[DFT-r2SCAN] CaMgGa4 (Immm): reflectivity for light of wavelength 450 nm = 69 %, reflectivity for light of wavelength 550 nm = 67 %, reflectivity for light of wavelength 633 nm = 63 %, reflectivity for light of wavelength 650 nm = 62 %
[DFT-r2SCAN] Sr₂Zn₂SnSi (#187): reflectivity for light of wavelength 450 nm = 38 %, reflectivity for light of wavelength 550 nm = 53 %, reflectivity for light of wavelength 633 nm = 49 %, reflectivity for light of wavelength 650 nm = 49 %
[DFT-r2SCAN] YSc3Zr2N6 (C2/m): reflectivity for light of wavelength 450 nm = 19 %, reflectivity for light of wavelength 550 nm = 4 %, reflectivity for light of wavelength 633 nm = 33 %, reflectivity for light of wavelength 650 nm = 50 %
[DFT-r2SCAN] Hf₃PdAl₃ (#63): reflectivity for light of wavelength 450 nm = 45 %, reflectivity for light of wavelength 550 nm = 47 %, reflectivity for light of wavelength 633 nm = 52 %, reflectivity for light of wavelength 650 nm = 53 %